When Na2GeBr4 [Pbam, no. 55] is calculated with r2SCAN+rVV10, the average volume per atom is 27.5 Å³/atom. When Pt3Sn4 [C2/m, no. 12] is calculated with r2SCAN meta-GGA, the average volume per atom is 20.9 Å³/atom. We ran r2SCAN meta-GGA on PdGeSbO6 [C2/c, no. 15] and found that its average volume per atom is 10.9 Å³/atom. When Sr2Ru2GeN [Immm, no. 71] is calculated with r2SCAN meta-GGA, the average volume per atom is 21.0 Å³/atom. We ran r2SCAN meta-GGA on V2Mo3Al [C2/m, no. 12] and found that its average volume per atom is 14.7 Å³/atom. When AgCrIO6 [P-31c, no. 163] is calculated with r2SCAN meta-GGA, the average volume per atom is 12.3 Å³/atom. When NiAuZn [I4mm, no. 107] is calculated with r2SCAN meta-GGA, the average volume per atom is 13.7 Å³/atom. When SrMg2Rh [Cmcm, no. 63] is calculated with r2SCAN meta-GGA, the average volume per atom is 24.5 Å³/atom.